Computed values

DFT-PBEsol gives AlPO4 [P6422] (remark: doubtful) a directionally averaged hole effective mass (harmonic mean) of 2.812 m_0.
DFT-PBEsol predicts that BaScAgSe3 [P21/m] (-0.8% (001) biaxial strain) has an average electron effective mass of 0.48 m_0.
DFT-PBEsol predicts that Zr3PtNiAgAl3 [P-62c] has a calculated band-gap energy of 0.00 eV.
LMBJ gives Ag3Zn2F7 [I4/mmm] an average electron effective mass of 0.59 m_0.
DFT-r2SCAN predicts that Ba2CuO3 [Immm] (-1.6% (001) biaxial strain) has a N(E) within ~0.2 eV of E_F of 0.117 states/eV per atom, a strain-induced change in total energy of 4.897 meV atom⁻¹ and a mean in-plane normal stress in the tension-positive convention of -2.713 GPa.
DFT-PBEsol predicts that SrWAs3 [C2/m] has an average volume per atom of 26.2 Å³/atom.
DFT-HSE06 gives LuAl2GaN4 [Cmmm] a mass per unit volume of 7.382 g/cm3, an average distance from each atom to its closest neighbor of 2.105 angstrom, a lattice parameter along the a axis of 6.079 angstrom, a b lattice parameter of 8.548 angstrom, a unit-cell edge length c of 3.070 angstrom and an average Lu-site bond length (6 nearest neighbors) of 2.227 angstrom.
DFT-PBEsol gives TiFe2B4 [Immm] (on the lattice of TiIr2B4) an average distance from each atom to its closest neighbor of 1.998 angstrom and an average Fe-site bond length (7 nearest neighbors) of 2.263 angstrom.
r2SCAN+rVV10 gives MnGa2Al6 [P-62m] (remark: doubtful) a N(E) within ~0.2 eV of E_F of 0.295 states/eV per atom.
DFT-PBEsol predicts that Ba2SnGeO6 [P4/mmm] (-1.2% (001) biaxial strain) has a strain along the (001) plane normal of 0.801 %.
DFT-PBEsol gives CuAlSiO4 [I-4] a bulk modulus B_0 of 95 GPa.
EAM (force field) predicts that WCo5PtAl [Amm2] has a bulk modulus B_0 of 186 GPa.